Computed values

| Formula | Case | Theory | Remark | Result |
|---|---|---|---|---|
| atomic chlorine on the bare IrO2(110) surface | adsorbate surface density 0.83 × 10¹⁸ m⁻² | RPBE | the thin slab distorts | shortest bond length between an Cl atom of the adsorbate and an Ir atom of the surface 2.29 Å |
| SiMe2Cl2 adsorbed on bare Ir(111) | not dissociated, surface concentration 0.98E14 cm-2 | r2SCAN+rVV10 | at best metastable, as a reacted form is lower in r2SCAN+rVV10 | shortest bond length between an Cl atom of the adsorbate and an Ir atom of the surface 2.62 Å; largest change in d(Si–Cl) from the free to the adsorbed molecule 0.065 Å |